Simulation summary

Compound, System, Functional, Remark, Result
O_i point defect near the interface of a-HfO2 on a-In2O3, "5.0 Å into amorphous In2O3 from interface 2, bonded to 2 In + 1 O at charge +2 and to 3 In at charge -2, EF at the VBM of amorphous In2O3, vs O2 molecules", hybrid DFT (HSE06), one site in one model; includes a wider rearrangement of the stack; not converged with the cell's size; not checked against measurements, E_f (q = -1) 3.08 eV; E_f (q = -2) 4.63 eV
amorphous InGaZnO4, "Zn atom (bonded to 4 O; 3.98 Å from the defect) at an O vacancy with one H 2.3 Å away (charge +1; as H on metal; the missing O was bonded to 1 In, 1 Ga and 2 Zn; the metals nearest to the vacant site are Ga at 2.0 Å, Zn at 2.2 Å, Zn at 2.4 Å, In at 3.0 Å and Ga at 3.1 Å)", HSE06 on r2SCAN geometries, such values missed their lab check; a learned potential made the glass, C_Q(⁶⁷Zn) 16.7 MHz
"Si0.5Ge0.5(100)-(2×1), with one Cl on each dimer atom", "etch step (*Si)GeCl3 + Cl(g) → *Si• + GeCl4(g) (Cl• breaking the last Ge-Si back bond, from the Ge side; once the site has reacted with 2 Cl2), at a site where one Ge atom starts bonded to Cl at 2.17, Cl at 2.18, Cl at 2.19, Si at 2.53 Å, 1.22 nm² cell", transition-state theory on RPBE//r2SCAN+rVV10, r2SCAN+rVV10 missed its lab check on barriers; a lower path may exist; includes the strain of a crowded layer; one random arrangement of the alloy; semilocal DFT tends to lower or remove radicals' barriers; without the halogen atom's spin-orbit coupling, "log10 of the rate in s⁻¹ at which a free site reacts over the barrier with the gas at 1 Torr, 25 °C -1.5; log10 of the rate in s⁻¹ at which a free site reacts over the barrier with the gas at 1 Torr, 250 °C 1.0; log10 of the rate in s⁻¹ at which a free site reacts over the barrier with the gas at 1 Torr, 600 °C 2.4"
hydrolytic cleavage of the gallium–nitrogen bond of the GaN model compound GaCl2(H2O)-NHGa(OH)2(H2O) by H2O in an aqueous medium, "pure-water hydrolysis, 3 explicit water molecules added", ωB97M-V/SMD//B3LYP-D4, "this method missed its lab check; includes the metal's uptake of water; the metal may hold too few waters; forms with a further bridge, which can be much lower, were left out", reactant complex (RC) electronic energy relative to infinitely separated reactants -61.6 kJ/mol; electronic energy of the Ga–N bond-breaking TS with respect to the isolated reactants -0.1 kJ/mol; electronic energy ΔE of the product complex referenced to the free reactants -78.9 kJ/mol
2H-AlN, "titanium on the aluminum site paired with sulfur on the nitrogen site (TiAl–SN), charge 0, spin 1, about C3v symmetry, nucleus: Ti with 4 N at 2.04 to 2.42 Å and 1 S at 2.35 Å, part of the defect and with the most spin", hybrid DFT (HSE06), not checked against measurements, ⁴⁷Ti quadrupolar coupling constant -0.67 MHz
"TiO2(001) (anatase, hydroxylated, terminal OH at 4.7 nm⁻²)", "Ga atom (bonded to 3 C, and to O of the surface) of intact adsorbed GaMe3, θ = 0.78 nm⁻²", r2SCAN ΔSCF on r2SCAN+rVV10 geometries, "its lab check passed, but had no case like this; the real surface's full reconstruction is left out; its calibration, in a metal, may not carry over", "Ga 2p3/2 BE (vs. E_vac of the adsorbate-free surface, one-point calibration to experiment) 1121.52 eV"
P vacancy (V_P) near the heterojunction of pseudomorphic In0.5Ga0.5P with GaAs(001), "distance into In0.5Ga0.5P from interface 1: 0.7 Å, first coordination shell of 3 Ga and 1 In", TASK, one site in one model; the same calculation in HSE06 missed its lab check, "E(+1/0) − EV, with EV of GaAs 0.53 eV"
one additional O atom incorporated in an amorphous Pd80Si20 matrix, "in one cell, at the most stable site, with nearby atoms Si 1.66, Pd 2.29, Pd 2.38, Pd 2.39 Å away, without zero-point energy", DFT (r2SCAN), not checked against measurements; a learned potential made the glass, "solution energy Es per dissolved atom at the energetically preferred site, from O2 gas (spin S = 1) -0.73 eV"
aqueous-phase scission of the silicon–germanium bond in Si(SiH3)2(OH)-GeH3 (a molecular model for SiGe) by the OH⁻ ion, "3 additional explicit water molecules, 1 M etchant, associative mechanism", LC-ωPBE-D3(BJ)/SMD//B3LYP-D4, this method missed its lab check; ωB97M-V's barriers for Ge and SiGe are far above those from measured etch rates, ΔG‡ at 25 °C (maximum rise in G from the reactants or any prior minimum) 49.6 kJ/mol; base-10 logarithm of the per-bond Eyring rate in s⁻¹ at 25 °C and an etchant concentration of 1 mol L⁻¹ 4.1
gaseous Ni(dmamp), name: (1-dimethylamino-2-methyl-2-propoxo)nickel, G0W0@ωB97X-D3(BJ)//ωB97X-D3(BJ), not checked against measurements, "negative of the energy of occupied level 25 relative to vacuum, counted from the highest, degenerate levels grouped 14.4 eV; negative of the energy of occupied level 26 relative to vacuum, counted from the highest, degenerate levels grouped 14.8 eV; negative of the energy of occupied level 27 relative to vacuum, counted from the highest, degenerate levels grouped 16.1 eV; negative of the energy of occupied level 28 relative to vacuum, counted from the highest, degenerate levels grouped 16.6 eV; negative of the energy of occupied level 29 relative to vacuum, counted from the highest, degenerate levels grouped 16.9 eV; negative of the energy of occupied level 30 relative to vacuum, counted from the highest, degenerate levels grouped 17.6 eV"
hydroxyl-covered monoclinic ZrO2(-111) with a bridging OH density of 4.5 × 10¹⁴ cm⁻², "C atom (bonded to H and 2 C; one of 3 alike) of intact adsorbed pyridine, θ = 0.75 nm⁻²", r2SCAN ΔSCF on r2SCAN+rVV10 geometries, not checked against measurements, "ΔBE(C 1s) relative to C bonded to H and 2 C in gas-phase pyridine, 3-atom average -0.45 eV; initial-state part of the C 1s shift (relative to C bonded to H and 2 C in gaseous pyridine, a mean over 3 such atoms) 0.64 eV; final-state (screening) part of the C 1s shift (relative to C bonded to H and 2 C in gaseous pyridine, a mean over 3 such atoms) -1.09 eV"
OCHCHCO on the (100) surface of rhodium, -, rev-vdW-DF2, this method missed its lab check, "surface binding energy of the adsorbate, Eb (negative if bound) -2.95 eV; formation energy taking H2O(g), CH4(g) and H2(g) as reference states 3.04 eV"